First-principles data

crystal, symmetry, case, functional, "resistivity–mean free path product for transport along a, constant-λ approximation [×10⁻¹⁶ Ω m²]", "product of bulk resistivity and electron mean free path for current along c, with constant mean free path [×10⁻¹⁶ Ω m²]", "ρ×λ figure of merit (constant mean free path, from the isotropic average of the conductivity tensor) [×10⁻¹⁶ Ω m²]"
La2H5, I41/amd, r2SCAN-relaxed structure, DFT-r2SCAN, 50.9, 27.5, 39.7
Hf2Au, I4/mmm, r2SCAN-relaxed structure, r2SCAN + SOC, 19.3, 32.5, 22.3
hcp Cs, -, r2SCAN-relaxed structure, DFT-r2SCAN, 32.0, 31.7, 31.9
gamma-TiCu, P4/nmm, r2SCAN structure, DFT-r2SCAN, 9.80, 16.0, 11.3